Simulation summary

When rhombohedral BiAlO$_{3}$ is calculated with PBE, the E$_{form}$ is -2.08 eV atom⁻¹.

When an atomically thin sheet of beta-PbO (1 layer) is calculated with r2SCAN+D3(BJ), the electron affinity χ is 1.85 eV.

We ran PBE on CrNiTe$_{2}$ (space group Imm2) and found that its average DOS within approximately ±0.2 eV of the Fermi level is 0.783 states/eV per atom, its spin polarization near E$_{F}$ is 10.27 % and its maximum site-projected spin moment is 3.089 μB.

We ran PBEsol on a (11$\bar{2}$0)-oriented surface of NiP$_{2}$O$_{6}$ (space group P$\bar{3}$1m) (6.7 Å film) (remark: not the ground state) and found that its mean NN distance is 1.662 Å, its extent of the slab's atomic coordinates along the surface normal is 6.619 Å and its smallest interatomic separation is 1.557 Å.

When titanium substituting for gallium (site 1 of 3) in Ga$_{3}$AlSb$_{4}$ (space group R3m) (1 in 12) is calculated with r²SCAN, the a is 4.357 Å, the unit-cell parameter c is 42.72 Å, the ⟨d⟩ from the doped site to its 4 NNs is 2.707 Å and the relative change in volume per atom is 0.764 %.

We ran r²SCAN on barium at the cesium position in CsTaTe3 (space group P63/mmc, No. 194) (1 in 6) (remark: doubtful: the cells may differ in a second way, such as a distortion that only some of them made, so their differences needn't come from the stated change) and found that its average DOS within approximately ±0.4 eV of the Fermi level is 0.299 states/eV per atom.

We ran LDA on Sc$_{4}$Co$_{7}$Ge$_{6}$ (space group Im$\bar{3}$m) and found that its a is 7.660 Å. Measurements on it find a = 7.85 Å (U4Re7Si6 type).

We ran r²SCAN on a (11$\bar{2}$0)-oriented surface of TaSi$_{3}$C$_{4}$ (space group P3m1) (6.3 Å film) and found that its calculated band-gap energy is 0.62 eV.

We ran r²SCAN on a neutral germanium-on-carbon antisite in Ge$_{3}$C (space group R3m) (28-atom cell) and found that its average DOS within approximately ±0.4 eV of the Fermi level is 0.096 states/eV per atom.

When chlorine substituting for nitrogen (site 2 of 2) in Hf$_{5}$CN$_{4}$ (space group Immm) (12.5% Cl) is calculated with PBEsol, the a is 3.235 Å, the b-axis length is 4.587 Å, the unit-cell parameter c is 16.26 Å, the ⟨d⟩ from the doped site to its 6 NNs is 2.519 Å and the relative change in volume per atom is 4.916 %.

We ran MACE-MPA-0 (machine-learned potential) on a (100)-oriented surface of NiIrSi$_{2}$ (space group Pmn2$_{1}$) (3.4 Å film) (remark: doubtful) and found that its surface energy σ is 1.41 J m-2.

We ran PBEsol+D3 on the neutral fluorine interstitial in InAlO$_{3}$ (space group R32) (40-atom cell) and found that its M$_{tot}$ per cell is 1 μB and its maximum site-projected spin moment is 0.673 μB.

When a neutral selenium vacancy in wurtzite ZnSe (space group P6$_{3}$mc) (36-atom cell, Se-rich) is calculated with PBE (remark: doubtful: it includes the strain energy of another functional's geometry), the defect formation energy is 2.97 eV.

We ran PW91 on a (0001)-oriented surface of Fe$_{2}$PtNi$_{9}$ (space group P$\bar{3}$m1) (18.6 Å film) and found that its workfunction is 4.94 eV.

We ran HSE06@PBE on Ga3AlP2As2 (space group R3m) and found that its calculated largest gap near E$_{F}$ is 1.959 eV and its calculated E$_{gap}$ (HOMO-LUMO) is 1.959 eV.

We ran r²SCAN on a (010)-oriented surface of TaVP$_{2}$ (space group Imm2) (4.9 Å film) and found that its average DOS within approximately ±0.2 eV of the Fermi level is 0.838 states/eV per atom.